With r²SCAN, we obtain for a Ga atom (bonded to 4 O; 3.59 Å from the defect) at interstitial H (charge -1; as H on metal; nearest metals In at 2.0 Å, In at 2.0 Å, Zn at 2.4 Å, Zn at 2.9 Å and In at 3.1 Å) in a-InGaZnO4 at a low density of 5.53 g/cm³ (remark: not checked against measurements; a learned potential made the glass; usually not the lowest form at this charge; without the cell's charged background, about 0.2 eV higher per unit of positive charge; with the core hole its sign may differ) an initial-state Ga 1s core-level binding energy shift relative to the Ga average in the defect-free film of -0.51 eV and a change in the atom's initial-state Ga 1s binding energy on introducing the defect of -0.03 eV.